{"compound": "a-SiO2 terminated by OH at an areal density of 4.1 nm⁻²", "system": "band of the rock of CH3 bonded to C (mixed with the rock of CH3 bonded to N; the higher in wavenumber of 2 such; one mode per cell) at the reacting site before the step O-H* + (O)2Hf(NEtMe)2* → (O)3Hf(NEtMe)* + HNEtMe (earlier: Hf(NEtMe)4 binds at O-H and loses NEtMe as HNEtMe, then the grafted group loses NEtMe as HNEtMe to another O-H), supercell cross-section 1.5 nm²", "method": "PBEsol", "remark": "such values missed their lab check in r2SCAN+rVV10; one small patch, and a learned potential made the glass", "ω_harm [1/cm]": 1034}